CaSnSeO₆ [P312] by DFT (PBEsol) → hole mass (harmonic mean over directions) 3.743 m_e, shear modulus (Hill average) 53.32 GPa, Young's modulus (Hill average) 137.3 GPa, elastic constant C11 249.0 GPa, elastic constant C12 118.7 GPa
Ni₂CuIn₂ [P-3m1], -3% (0001) biaxial strain by MACE-MPA-0 (machine-learned potential) → energy relative to the unstrained cell 15.63 meV/atom, mean in-plane stress, positive in tension -5.100 GPa
Ce₂CN₂O₂ [P-3m1] by PBEsol+SOC → net magnetic moment 0.3 μB per atom
Rb₂Cd₂SbBi [P4mm], with the lattice vectors of Rb₂Cd₂AsBi by DFT (r2SCAN) → bulk modulus 32 GPa
Zn₃InBiSe₆ [R3], with the lattice vectors of Zn₃TlInSe₆ by vdW-DF2 → calculated band gap 1.2 eV
CSe₂ (carbon diselenide) [Pa-3], 3 GPa by rVV10 (remark: without LO-TO splitting) → highest zone-center phonon frequency 1241 cm⁻¹
BaSrTiRuO₆ [F-43m], under uniaxial strain of +4.5% in the [111] direction by PBEsol+DMFT → calculated band gap 0.0 eV
AgC5N6H3 [P21/c], +2.4% uniaxial strain along [001] by DFT (PBEsol) → energy relative to the unstrained cell 0.680 meV/atom, uniaxial stress, positive in tension 0.737 GPa